First-principles data

MACE-MPA-0 (machine-learned potential) gives yttrium niobate in Cmmm a formation energy of -3.1 eV/atom.